| formula | space group | theory | result |
|---|---|---|---|
| SnMo₃S₇Te | P3m1 | rVV10 | C33 54.27 GPa; C44 6.07 GPa; Hill-averaged Poisson ratio 0.297 |
| delta-WN | P-6m2 | PBEsol | C33 743.2 GPa; C44 119.0 GPa; Hill-averaged Poisson ratio 0.313; longitudinal acoustic velocity (polycrystalline average) 6.267 km s⁻¹; v_t (polycrystal) 3.272 km s⁻¹; Debye temperature (elastic) 504.2 K |
| Sn₃Mg₆Sr₂ | P-62m | PBEsol | C33 80.01 GPa; C44 21.68 GPa; Hill-averaged Poisson ratio 0.236; longitudinal acoustic velocity (polycrystalline average) 4.296 km s⁻¹; v_t (polycrystal) 2.525 km s⁻¹; Debye temperature (elastic) 276.0 K |
| AlPd₅Hf | P4/mmm | HSE06 | C33 237.5 GPa; C44 77.51 GPa; Hill-averaged Poisson ratio 0.314 |